Computed values

| Formula | Space group | Theory | Density [g/cm³] | Energy above competing phases [meV/atom] | Cohesive energy [eV/atom] | States at Fermi level [per eV per atom] |
|---|---|---|---|---|---|---|
| Mn2RuSn3 | Cmmm | r2SCAN | 7.89 | -31 | 3.91 | 0.32 |
| Fe53Bi | R32 | r2SCAN | 7.82 | 161 | 4.46 | 0.55 |